Simulation summary

Task: estimate the r²SCAN result for dimolybdenum carbide (space group Pbcn) (ζ-Fe2N type, a < c < b, (010)[100] shear, other stresses relaxed) (remark: not checked against measurements; approximate; only a few wavevectors were tested).
Answer: ideal strength (true stress, limited by elastic instability) 22.0 GPa and engineering shear strain at which the crystal first becomes unstable 14.1 %

Q: What does r²SCAN give for nickel monoaluminide (space group Pm-3m) (shear plane (110), shear direction [1-10], remaining stresses zero) (remark: not checked against measurements; approximate; only a few wavevectors were tested)?
A: The ideal strength (true stress, limited by elastic instability) is 18.7 GPa and the engineering shear strain at which the crystal first becomes unstable is 45.6 %.

Task: estimate the r²SCAN result for zinc oxide (space group P63mc) (B4 structure, uniaxial strain ε_zz with z ⊥ (11-20), ε_xx = ε_yy = 0) (remark: not checked against measurements; approximate; only a few wavevectors were tested).
Answer: ideal strength (true stress, limited by elastic instability) 26.5 GPa and nominal tensile strain at the onset of instability 18.4 %

Q: What does r²SCAN give for PdCu (space group Pm-3m) (under [111] uniaxial tensile stress) (remark: not checked against measurements; approximate; only a few wavevectors were tested)?
A: The ideal strength (true stress, limited by phonon instability) is 12.4 GPa and the nominal tensile strain at the onset of instability is 7.8 %.

Q: What does r²SCAN give for strontium fluoride (space group Fm-3m) (fluorite structure, (001)[100] shear, other stress components relaxed) (remark: not checked against measurements; approximate; only a few wavevectors were tested)?
A: The ideal strength (true stress, limited by phonon instability) is 8.23 GPa and the engineering shear strain at which the crystal first becomes unstable is 26.2 %.

Q: What does r²SCAN give for calcium oxide (space group Fm-3m) (under [100] uniaxial tensile stress) (remark: not checked against measurements; approximate; only a few wavevectors were tested)?
A: The ideal strength (true stress, limited by phonon instability) is 10.5 GPa and the nominal tensile strain at the onset of instability is 8.6 %.